Simulation summary

TaPb2CeO6 (space group R3, no. 146)
functional: DFT (LDA)
calculated bandgap: 0.00 eV

NiMnSSe (space group Pmc2_1, no. 26), +1% uniaxial strain along [100]
functional: DFT (LDA)
calculated bandgap: 0.00 eV